amorphous Si41La30Al29 oxide by r2SCAN meta-GGA (remark: a learned potential made the glass) → ΔE_form -3.248 eV/atom
amorphous Si37Y36Al27 oxynitride with 20% N by r2SCAN meta-GGA (remark: a learned potential made the glass) → ΔE_form -2.891 eV/atom